| Crystal | Space group | System | Method | Density of states within about 0.4 eV of the Fermi energy [states/eV per atom] | Spin polarisation near the Fermi level [%] | Total magnetic moment per cell [Bohr magnetons] | max. atomic spin moment ms [Bohr magnetons] |
|---|---|---|---|---|---|---|---|
| Ti2NiZn5 | I4/mmm, tetragonal | neutral nickel-on-titanium antisite, 32-atom cell | r2SCAN+rVV10 | 0.475 | 0.21 | 7.04 | 0.823 |